1. amorphous Al2O3 surface with an OH density of 7.2 nm⁻², reaction O-H* + MoO2Cl2 → O-MoO2Cl* + HCl at a full inhibitor layer of (dimethylamino)trimethylsilane (bound by SiMe3(NMe2) + H* → SiC3H9* + C2H7N; 2.7 per nm²), slab cell with a surface area of 1.11 nm²: optB88-vdW//r2SCAN+rVV10 (remark: not checked against measurements; one patch of a glass that a learned potential made; the slab has a lower form) transition-state energy (relative to the separated reactants) 0.08 eV, activation barrier (from the adsorbed state) 0.86 eV, reaction energy (from the separated reactants to the adsorbed products) -0.02 eV, reaction energy (from the separated reactants to the separated products) -0.06 eV
2. Cu2O(100) with bridging OH at an areal density of 5.6/nm², standing in for copper's native oxide, reaction [C4H12NSi]* + Ru(tmm)(CO)3 → [C4H12NSi]Ru(tmm)(CO)2* + CO (Ru(tmm)(CO)3 = tricarbonyl(trimethylenemethane)ruthenium) at a full inhibitor layer of bis(dimethylamino)dimethylsilane (bound by SiMe2(NMe2)2 + H* → SiC4H12N* + C2H7N; 1.4 per nm²), slab cell with a surface area of 1.43 nm²: rev-vdW-DF2//r2SCAN+rVV10 (remark: not checked against measurements; an unconfirmed saddle) transition-state energy (relative to the separated reactants) 1.56 eV, activation barrier (from the adsorbed state) 2.06 eV
3. amorphous SiO2 surface with an OH density of 4.1 nm⁻², reaction [C4H9O3P]H* + HfCl4 → [C4H9O3P]HfCl3* + HCl at a full inhibitor layer of butylphosphonic acid (bound by BuPO3H2 + OH* → PC4H10O3* + H2O; 3.4 per nm²), slab cell with a surface area of 1.45 nm²: rev-vdW-DF2//r2SCAN+rVV10 (remark: not checked against measurements; an unconfirmed saddle; one patch of a glass that a learned potential made; the slab has a lower form) transition-state energy (relative to the separated reactants) -0.84 eV, activation barrier (from the adsorbed state) 0.78 eV
4. H-containing amorphous SiBCN (8 at.% H, simulated as Si28B24N54C8H10), reaction B-C + HF → B-F + H-C of one molecule with one B-C bond, single representative site, B-C length 1.61 Å, attacked B coordination 2 N + 1 C, leaving C coordination 1 B + 3 Si, angles at C of 102, 110 and 132 deg to the bond: r2SCAN on r2SCAN+rVV10 geometries (remark: barely checked against measurements; the glass is a bond-switching model; this glass's gap and easiest reactions may be those of defects; probably about 0.2 eV too low, to judge by coupled cluster on molecules) transition-state energy (relative to the free gas and the empty glass) 1.44 eV, activation barrier (from the molecule's lowest state beside the bond) 2.02 eV
5. a-Si3N4 with 4.3 NH2/nm² and 4.3 NH/nm², reaction N-[C2H6ClSi]* + HfCl4 → N-HfCl3* + [C2H6ClSi]Cl at a full inhibitor layer of dichlorodimethylsilane (bound by SiMe2Cl2 + H* → SiC2H6Cl* + HCl; 2.6 per nm²), less one molecule per cell,, slab cell with a surface area of 1.16 nm²: optB88-vdW//r2SCAN+rVV10 (remark: not checked against measurements; an unconfirmed saddle; its edge-sharing tetrahedra may be unusually reactive; one patch of a glass that a learned potential made; the slab has a lower form) transition-state energy (relative to the separated reactants) 1.80 eV, activation barrier (from the adsorbed state) 3.43 eV
6. clean (111) facet of Pt, reaction Hf(NMe2)4 → C8H23HfN4* + H* (by C-H scission; Hf(NMe2)4 = tetrakis(dimethylamido)hafnium) at a full inhibitor layer of butanethiol (bound by BuSH → C4H9S* + ½ H2; 5.4 per nm²), slab cell with a surface area of 1.67 nm²: r2SCAN+rVV10 (remark: not checked against measurements; a higher saddle may lie on the way; a surface atom is drawn up, over an unknown barrier; an unconfirmed saddle) transition-state energy (relative to the separated reactants) 1.90 eV, activation barrier (from the adsorbed state) 2.53 eV, shift of the transition-state energy by the inhibitor (inhibited less uninhibited surface, each at its best site) 5.43 eV
7. bare Cu(111), reaction Ru(dmbd)(CO)3 → Ru(CO)3* + dmbd* (Ru(dmbd)(CO)3 = tricarbonyl(2,3-dimethylbutadiene)ruthenium) at a full inhibitor layer of butylphosphonic acid (bound by BuPO3H2 → PC4H10O3* + ½ H2; 5.4 per nm²), less one molecule per cell,, 1.48 nm² cell: r2SCAN+rVV10 (remark: not checked against measurements; a surface atom is drawn up, over an unknown barrier; from a constrained structure, not a true saddle; the inhibitors move aside, over an unknown barrier; the reference layer relaxed to a lower form) transition-state energy (relative to the separated reactants) 3.49 eV, activation barrier (from the adsorbed state) 3.99 eV
8. clean (110) facet of W, reaction Hf(OtBu)4 → C16H35HfO4* + H* (by C-H scission; Hf(OtBu)4 = tetrakis(tert-butoxo)hafnium) at a full inhibitor layer of bis(dimethylamino)dimethylsilane (bound by SiMe2(NMe2)2 → SiC4H12N* + C2H6N*; 1.3 per nm²), less one molecule per cell,, slab cell with a surface area of 1.48 nm²: optB88-vdW//r2SCAN+rVV10 (remark: not checked against measurements) transition-state energy (relative to the separated reactants) -0.16 eV, shift of the transition-state energy by the inhibitor (inhibited less uninhibited surface, each at its best site) 2.20 eV, reaction energy (from the separated reactants to the adsorbed products) -1.44 eV
9. TiN(100) (clean surface), reaction [CH3O]* + Mo(NtBu)2(NMe2)2 → NMe2* + [CH3O]Mo(NtBu)2(NMe2) (Mo(NtBu)2(NMe2)2 = bis(tert-butylimido)bis(dimethylamido)molybdenum) at a full inhibitor layer of trimethoxy(propyl)silane (bound by Si(nPr)(OMe)3 → SiC5H13O2* + CH3O*; 1.7 per nm²), slab cell with a surface area of 1.78 nm²: optB88-vdW//r2SCAN+rVV10 (remark: not checked against measurements; a higher saddle may lie on the way; an unconfirmed saddle) transition-state energy (relative to the separated reactants) 0.94 eV
10. hydrogenated amorphous silicon-carbon alloy (a-SiC:H) with 42 at.% H (model composition Si40C44H60), reaction Si-Si + HCl → Si-Cl + H-Si of one molecule with one Si-Si bond, at one 2.49 Å bond picked for a low product, with the attacked Si bonded to 1 H, 2 C and 1 Si, and the leaving Si to 3 C and 1 Si at angles of 98°, 107° and 135° to the bond: PBE0-D3(BJ) on r2SCAN+rVV10 geometries (remark: barely checked against measurements; the glass is a bond-switching model; probably about 0.2 eV too low, to judge by coupled cluster on molecules; the highest of 3 saddles) transition-state energy (relative to the free gas and the empty glass) 2.32 eV, activation barrier (from the molecule's lowest state beside the bond) 2.10 eV
11. amorphous SiOCN with 11% H (modelled as Si40O40N18C10H14), reaction Si-C + H2 → Si-H + H-C of one molecule with one Si-C bond, at one 1.84 Å bond picked as typical, with the attacked Si bonded to 1 O, 2 N and 1 C, and the leaving C to 2 H and 2 Si at angles of 106°, 113° and 114° to the bond: PBE0-D3(BJ) on r2SCAN+rVV10 geometries (remark: barely checked against measurements; the glass is a bond-switching model; other bonds change too; probably about 0.2 eV too low, to judge by coupled cluster on molecules) transition-state energy (relative to the free gas and the empty glass) 3.18 eV, activation barrier (from the molecule's lowest state beside the bond) 3.33 eV
12. amorphous HfO2 with 6.7 OH per nm², reaction Ru(tmm)(CO)3 → Ru(tmm)(CO)2* + CO (Ru(tmm)(CO)3 = tricarbonyl(trimethylenemethane)ruthenium) at a full inhibitor layer of butylphosphonic acid (bound by BuPO3H2 + OH* → PC4H10O3* + H2O; 3.3 per nm²), less one molecule per cell,, 1.19 nm² cell: optB88-vdW//r2SCAN+rVV10 (remark: not checked against measurements; an unconfirmed saddle; one patch of a glass that a learned potential made) transition-state energy (relative to the separated reactants) 1.05 eV, activation barrier (from the adsorbed state) 2.05 eV, shift of the transition-state energy by the inhibitor (inhibited less uninhibited surface, each at its best site) 0.47 eV
13. FSG (SiOF) with 7 at.% F (modeled as Si36F8O68), reaction Si-F + H2O → Si-OH + HF of one molecule with one Si-F bond, single site chosen for low TS energy, bond length: 1.59 Å, attacked Si coordination: 1 F + 3 O, leaving F coordination: 1 Si: PBE0-D3(BJ) on r2SCAN+rVV10 geometries (remark: barely checked against measurements; the glass is a bond-switching model; probably about 0.2 eV too low, to judge by coupled cluster on molecules) transition-state energy (relative to the free gas and the empty glass) 0.83 eV, activation barrier (from the molecule's lowest state beside the bond) 1.15 eV
14. amorphous silicon oxycarbide with 9% C and no H (modelled as Si42C10O64), reaction Si-O + NH3 → Si-NH2 + H-O of one molecule with one Si-O bond, at one 1.68 Å bond picked for a low transition state and for a low product, with the attacked Si bonded to 3 O and 1 C, and the leaving O to 2 Si at an angle of 125° to the bond: PBE0-D3(BJ) on r2SCAN+rVV10 geometries (remark: barely checked against measurements; the glass is a bond-switching model; probably about 0.2 eV too low, to judge by coupled cluster on molecules) transition-state energy (relative to the free gas and the empty glass) -0.41 eV, activation barrier (from the molecule's lowest state beside the bond) 0.47 eV
15. clean (0001) facet of Ru, reaction Ru(EtCp)2 → C14H17Ru* + H* (by C-H scission; Ru(EtCp)2 = bis(ethylcyclopentadienyl)ruthenium) at a full inhibitor layer of 1-hexyne (bound by BuCCH → C6H9* + ½ H2; 6.3 per nm²), less one molecule per cell,, slab cell with a surface area of 1.57 nm²: optB88-vdW//r2SCAN+rVV10 (remark: not checked against measurements) transition-state energy (relative to the separated reactants) 2.09 eV, activation barrier (from the adsorbed state) 2.91 eV, shift of the transition-state energy by the inhibitor (inhibited less uninhibited surface, each at its best site) 3.77 eV, reaction energy (from the separated reactants to the adsorbed products) 1.89 eV
16. amorphous Ta2O5 surface with an OH density of 4.7 nm⁻², reaction [C2H3O2]* + MoCl5 → Cl* + [C2H3O2]MoCl4* at a full inhibitor layer of acetic acid (bound by AcOH + OH* → C2H3O2* + H2O; 3.9 per nm²), slab cell with a surface area of 1.27 nm²: HSE06-D3(BJ)//r2SCAN+rVV10 (remark: not checked against measurements; from a constrained structure, not a true saddle; one patch of a glass that a learned potential made; the slab has a lower form) transition-state energy (relative to the separated reactants) -0.98 eV, activation barrier (from the adsorbed state) 0.56 eV